BaSn3 (space group P6_3/mmc, hexagonal), (10-10) slab
functional: the study of adsorption in HSE06 (starting from r2SCAN's structures)
adsorption energy of H by HSE06: 0.44 eV
adsorption energy of CO by HSE06: -0.31 eV
adsorption energy of H less that of CO by HSE06: 0.75 eV

Hf2Ta2Al3 (space group P6/mmm, hexagonal), (0001) slab
functional: the study of adsorption in HSE06 (starting from r2SCAN's structures)
adsorption energy of H by HSE06: -1.13 eV

Ag3NbTe2Se2 (space group Cmm2, orthorhombic), (1 1 0) slab
functional: the study of adsorption in HSE06 (starting from r2SCAN+rVV10's structures)
adsorption energy of H by HSE06: 1.08 eV

Hf3Zr6O (space group Cmc2_1, orthorhombic), (0 6 1) slab
functional: the study of adsorption in HSE06 (starting from r2SCAN's structures)
remark: on one of two sides that nearly tie
adsorption energy of H by HSE06: -1.38 eV

ScZr2N3 (space group P-3m1), (01-12) surface
functional: the study of adsorption in HSE06 (starting from r2SCAN's structures)
adsorption energy of H by HSE06: -0.20 eV
adsorption energy of Cl by HSE06: -2.31 eV
adsorption energy of H less that of Cl by HSE06: 2.11 eV

SbTe2 (space group P-3m1, trigonal), (01-13) slab
functional: the study of adsorption in HSE06 (starting from r2SCAN+rVV10's structures)
adsorption energy of H by HSE06: 0.20 eV

LaSnO (space group P4/nmm), (101) surface, slab: large
functional: the study of adsorption in HSE06 (starting from r2SCAN+rVV10's structures)
adsorption energy of H by HSE06: -0.01 eV

Mg5Te4S (space group I-4m2), (100) surface
functional: the study of adsorption in HSE06 (starting from r2SCAN+rVV10's structures)
adsorption energy of H by HSE06: 1.78 eV

Hf5Te4 (space group I4/m, tetragonal), (1 1 0) slab
functional: the study of adsorption in HSE06 (starting from r2SCAN's structures)
adsorption energy of H by HSE06: -0.291 eV

ThCu3 (space group P6_3/mmc, hexagonal), (10-10) slab
functional: the study of adsorption in HSE06 (starting from r2SCAN's structures)
adsorption energy of H by HSE06: -0.594 eV

WTe3O12 (space group P-1, triclinic), (1 1 0) slab
functional: the study of adsorption in HSE06 (starting from r2SCAN's structures)
adsorption energy of H by HSE06: -2.37 eV

orthorhombic distrontium germanide (space group Pnma, orthorhombic), (0 0 1) slab
functional: the study of adsorption in HSE06 (starting from r2SCAN's structures)
remark: at this coverage
adsorption energy of H by HSE06: 0.00 eV

TiGeSi (space group Cmcm, orthorhombic), (0 1 0) slab
functional: the study of adsorption in HSE06 (starting from r2SCAN's structures)
adsorption energy of H by HSE06: 0.051 eV

Ba4Pd3 (space group C2/m), (001) surface
functional: the study of adsorption in HSE06 (starting from r2SCAN's structures)
adsorption energy of H by HSE06: -0.70 eV

Pd4Cu (space group I4/mmm, tetragonal), (1 0 5) slab
functional: the study of adsorption in HSE06 (starting from r2SCAN's structures)
adsorption energy of H by HSE06: -0.63 eV
adsorption energy of CO by HSE06: -1.927 eV
adsorption energy of H less that of CO by HSE06: 1.30 eV

yttrium molybdate (space group C2/c, monoclinic), (0 1 0) slab
functional: the study of adsorption in HSE06 (starting from r2SCAN's structures)
adsorption energy of H by HSE06: -0.28 eV